| compound | symmetry | case | method | remark | result |
|---|---|---|---|---|---|
| fluorinated wurtzite ZnO(10-10) with 11.9 F per nm² | - | reacted ZrCl4 (split into Cl3F2Zr (with F2 from the slab, on O and Zn) and Cl (on Zn)), adsorption density 0.75 nm⁻² | r2SCAN on r2SCAN+rVV10 geometries | the surface is metastable, as it has a lower form; other products may be lower | E_vac(with adsorbate) − E_vac(without adsorbate) -0.19 eV |
| 2×1-reconstructed silicon (100) surface with each dimer capped by one OH and one H, every OH at the same end along the row | - | reaction O-H* + O-SiH2(NEt2)* → (O)2SiH2* + HNEt2 (later ligand exchange; following O-H* + SiH2(NEt2)2 → O-SiH2(NEt2)* + HNEt2; the grafted Si is bonded to one O of the surface), A_cell = 1.18 nm² | transition-state theory on HSE06-D3(BJ)//r2SCAN+rVV10 with a ωB97M-V cluster correction | r2SCAN+rVV10 missed its lab check on barriers; may be largely strain | log_10 of the elementary rate constant k in s⁻¹ for passage over the barrier at T = 100 °C 1.0; log_10 of the elementary rate constant k in s⁻¹ for passage over the barrier at T = 200 °C 3.4; log_10 of the elementary rate constant k in s⁻¹ for passage over the barrier at T = 300 °C 5.0; log_10 of the elementary rate constant k in s⁻¹ for passage over the barrier at T = 400 °C 6.1 |
| Ga on Si's site near the interface of Si3N4 on the polar faces of Al0.25Ga0.75N | - | 5.0 Å into the amorphous Si3N4 from interface 2, the N face, (000-1), of Al0.25Ga0.75N against Si3N4, at a site bonded to 4 N | HSE06 | one site in one model; this method missed its lab check | 14N isotropic hyperfine interaction at the main spin-bearing atom, charge state 0 21.4 MHz |
| amorphous In-Ga oxide (In:Ga = 3:1) | - | O atom (bonded to 3 In and 1 Ga; 3.21 Å from the defect) at interstitial H (charge -1; as H on metal; nearest metals In at 1.8 Å, In at 1.9 Å, In at 3.0 Å, In at 3.1 Å and In at 3.1 Å) | LAK on r2SCAN geometries | such values missed their lab check; a learned potential made the glass; usually not the lowest form at this charge | C_Q (e²qQ/h) of ¹⁷O 1.43 MHz |
| β-Ga2O3 | C2/m | Li on Ga's site next to a vacancy of O, on the Ga site with 4 O neighbours at a mean 1.84 Å and the O site with 3 Ga neighbours at a mean 1.91 Å, net spin 2 μB at charge +2 and 1 μB at charge +1 | DD-r2SCAN | such values missed their lab check | full width at half maximum of the emission band at 0 K for electron capture at charge +2 0.61 eV |
| bulk BAs (F-43m) in which 1.56% of the arsenic sites are occupied by sulfur (impurity density 5.7×10²⁰ cm⁻³) | - | regularly spaced neutral dopants, constrained to the pristine r2SCAN cell, no SO coupling | TASK on r2SCAN geometries | not checked against measurements | Fermi energy measured from the bottom of the conduction band 0.185 eV |
| Ta | Im-3m | freestanding NW (wire axis ∥ [100], D = 2.04 nm), periodic cell containing 60 atoms | RPBE on rescaled r2SCAN geometries | this method missed its lab check on elements' work functions | work function Φ 3.98 eV |
| amorphous gallium zinc oxide with an atomic Ga:Zn ratio of 1:1 | - | Zn atom (bonded to 4 O at 1.85 to 2.12 Å), melt-quench model no. 4, without defects | r2SCAN with semicore states | such values missed their lab check; a learned potential made the glass | ⁶⁷Zn C_Q 26.8 MHz |
| atomic I adsorbed on Si-terminated MnP-type RhSi(011) (axes b < a < c) precovered with 8.8 I per nm² | - | slab cell with a surface area of 1.58 nm² | rev-vdW-DF2 | this method missed its lab check on clean surfaces; the layer rearranges into a higher form than its reference, and a lower one may exist | adsorption energy E_ads (negative = bound) -1.19 eV; ΔE_ads relative to the clean surface (positive = weaker adsorption) 1.38 eV |
| the intermediate in the aqueous cleavage of the Si-O bond of Si(OH)3-OH by F⁻ | - | 1 further explicit water, etchant at 1 mol/L, associative path; at this point: adduct | ωB97M-V/SMD//B3LYP-D4 | - | Wiberg bond index (WBI) for the Si-O bond to the departing group 0.55; IAO-derived charge of the silicon center 1.90 e; IAO atomic charge on the departing O atom -0.92 e; Wiberg bond index of the newly formed Si–F bond 0.45 |
| GaF3(01-12) (5-fold-coordinated site) | - | ligand transfer F* + SiCl2(CH3)2 → Cl* + SiFCl(CH3)2, which hands Cl to a top Ga atom (originally bonded to 5 F), 2.01 nm² slab cell | ωB97M-V//r2SCAN+rVV10 | not checked against measurements; the ligand ends on another atom | ΔE_rxn from the most strongly bound state found to the separated products 1.35 eV |
| OH-terminated amorphous InGaZnO4 (6.9 OH nm⁻²) | - | C atom (in C12H29N3Ta; bonded to 2 H, N and C; one of 4 alike) of the adsorbed product of the step O-H* + Ta(NtBu)(NEt2)3 → O-Ta(NtBu)(NEt2)2* + HNEt2, adsorption density 0.86 nm⁻² | HSE06 ΔSCF on r2SCAN+rVV10 geometries | its lab check passed, but had no case like this; one small patch, and a learned potential made the glass; the surface is metastable, as it has a lower form; the product may have lower forms | C 1s core ionization energy (relative to the vacuum level of the surface with no adsorbate, calibrated using one experimental peak) 290.33 eV |
| reaction Ti(N(CH3)2)2Cl2* + SiH3* → Ti(N(CH3)2)2Cl* + SiH3Cl* on Si/Ti-terminated Ti5Si3(0001) | - | - | r2SCAN+rVV10//rev-vdW-DF2 | this method puts whole depositions too far uphill; run without spin, with rev-vdW-DF2's change with spin added; the program warned about an electronic state | reaction energy for separately adsorbed reactants and products 0.21 eV |
| amorphous gallium zinc oxide with an atomic Ga:Zn ratio of 2:1 | - | O atom (bonded to 3 Ga at 1.80 to 2.07 Å), melt-quench model no. 5, without defects | LAK on r2SCAN geometries | such values missed their lab check; a learned potential made the glass; the sign means little, as η is near 1 | C_Q (e²qQ/h) of ¹⁷O 5.47 MHz |
| one H2 molecule on free-standing graphene with a trivacancy | - | noncovalently adsorbed | rev-vdW-DF2 on r2SCAN+rVV10 geometries | the molecule can also react with the sheet | total spin moment Ms 1 μ_B |
| antipolar orthorhombic (Pbca) Hf0.5Zr0.5O2 with Mg on 6.25% of the cation sites and compensating vacancies on 3.12% of the O sites | - | clamped to the polar phase's (001) plane at +2% biaxial strain, in its own lowest orientation, one quasi-random Hf15Zr15Mg2O62 cell | LDA | not checked against measurements | film energy relative to the polar orthorhombic phase (Pca2_1) film -22.5 meV per formula unit |
| reaction Hf(HN(CH3)2)(NH2)(Cp)* → Hf(NH2)(Cp)* + HN(CH3)2* on Hf/N-terminated HfN(100) | - | - | r2SCAN+rVV10//rev-vdW-DF2 | this method puts whole depositions too far uphill | reaction energy for separately adsorbed reactants and products -0.83 eV |
| reaction MoO(acac)2(OH)* → MoO(acac)2* + OH* on Mo(111) | - | acac: acetylacetonate | RPBE//rev-vdW-DF2 | close to its periodic image, so may depend on the cell's size | Ea from the adsorbed reactant 0.24 eV |
| quartz (SiO2) | P3_221 | C–Zr defect pair (C_Si–Zr_Si), charge -1, spin 1/2, about C1 symmetry, nucleus: Si with 4 O at 1.61 to 1.63 Å, 2.57 Å from the atom with the most spin | r2SCAN on HSE06 geometries | a lower, rearranged state exists; the isotropic part lacks core polarization | ²⁹Si isotropic hf coupling (Axx + Ayy + Azz)/3 -6.88 MHz; ²⁹Si anisotropic HFCC A_aniso (A∥ = A_iso + 2A_aniso) -1.38 MHz |
| Si-Ge bond breaking by H2O, with assistance from H3PO4, in the water-solvated SiH3-GeH3 cluster model of SiGe | - | 3 additional explicit water molecules, 1 M etchant, direct pathway without adduct formation | B3LYP-D4/C-PCM | this method missed its lab check; ωB97M-V's barriers for Ge and SiGe are far above those from measured etch rates | free-energy increase ΔG at 25 °C between the two states identified by ωB97M-V as setting the barrier 131.7 kJ/mol |
| adsorbate-free TiN(100) | - | ordered monolayer of the phosphonic acid C12H24F3O3P (R-PO(OH)2 → RPO3H* + ½ H2, R = 12,12,12-trifluorododecyl), packing density 4.48 molecules/nm², 2 per supercell | rev-vdW-DF2 | - | count of tail torsion angles in the gauche state 0 per cell; avg. no. of bonds to substrate 2 per molecule; mean d(O_mol–Ti_surf) 2.07 Å |
| amorphous multicomponent oxide with In, Ga and Zn cations in a mole ratio of 1:1:2 | - | Zn atom (bonded to 4 O; 3.40 Å from the defect) at an O vacancy with one H 2.1 Å away (charge -1; as H on metal; the missing O was bonded to 1 Ga and 3 Zn; the metals nearest to the vacant site are Ga at 1.5 Å, Zn at 1.7 Å, Zn at 1.8 Å, Zn at 2.0 Å and Zn at 3.3 Å) | LAK on r2SCAN geometries | such values missed their lab check; a learned potential made the glass; it may ionize in a larger cell; metals trap two of the electrons, and in HSE06 such forms are almost never as stable as charge +1 | ⁶⁷Zn C_Q -29.3 MHz |
| thermal ALD of Ir on Ir(211) from Ir(CH2CHCH2)(CO)3, then NH3 | - | doses: 10 Pa for 2 s then 100 Pa for 10 s, with 5 s purges | a mean-field microkinetic model on optB88-vdW//rev-vdW-DF2 (worse than guessing on published processes) | this model missed its lab check; every site acts as a step edge in the model; the precursor already loosens a ligand as it lands; the model has no sink for the precursor's carbon, so any that stays limits growth; no growth of Ir, with solid C favoured; that may be false, as this functional puts deposition too far uphill; a gap in growth may be false, as a full layer can jam in the model | net Ir deposition per ALD cycle at 100 °C 0.021 atoms/nm² |
| amorphous multicomponent oxide with In, Ga and Zn cations in a mole ratio of 1:4:1 | - | Ga atom (bonded to 4 O; 3.91 Å from the defect) at interstitial H (charge +1; as a hydroxyl; nearest metals Ga at 2.5 Å, Ga at 2.6 Å, Ga at 2.6 Å, Ga at 3.1 Å and Ga at 3.2 Å) | LAK on r2SCAN geometries | such values missed their lab check; a learned potential made the glass; the sign means little, as η is near 1 | ⁷¹Ga quadrupolar coupling constant C_Q 16.9 MHz |